Calculated properties

V3Pb (Pm-3n) (on the lattice of V3Ge) was studied in PBEsol, where its density of states N(E) averaged over approximately E_F ± 0.2 eV equals 1.194 states/eV per atom.
Within SCAN, hexagonal boron nitride (uniaxial strain ε = -2.4% along [1-100]) is found to have a conduction-band effective mass of 0.54 m_0.
Within rev-vdW-DF2, NiPTe3 (R-3) is found to have a density of states N(E) averaged over approximately E_F ± 0.2 eV of 0.712 states/eV per atom.
Within PBE+D3(BJ), α-titanium nitride bromide (Pmmn) ((001) plane strained biaxially by +0.75%) is found to have a lowest q = 0 optical phonon frequency ν_opt (minus sign if imaginary) of 69.48 1/cm.